Computed values

PBEsol+D3(BJ) predicts that AuIn2 (#225) (under biaxial strain of -0.5% in the (001) plane) has a mean density of states in a window of roughly ±0.2 eV centred on E_F of 0.329 states/eV per atom, an average electron speed at the Fermi level of 11.64 10⁵ m/s, an elastic strain energy of 0.413 meV per atom and a half-trace of the in-plane stress tensor (compression negative) of -0.582 GPa.
PET-OMAD-S (machine-learned potential) predicts that bismuth antimonide (#160) has a V/N of 32.2 A^3/atom.